glassy InGaZnO4, O atom (bonded to 3 Ga; 2.65 Å from the defect) at an O vacancy (charge +2; the missing O was bonded to 2 Ga and 1 Zn; nearest metals Zn at 1.6 Å, Ga at 2.3 Å, Ga at 2.3 Å, Ga at 2.6 Å and Ga at 3.2 Å) by r2SCAN meta-GGA (remark: such values missed their lab check; a learned potential made the glass) => nuclear quadrupole coupling constant C_Q of ¹⁷O 4.62 MHz, ηQ 0.16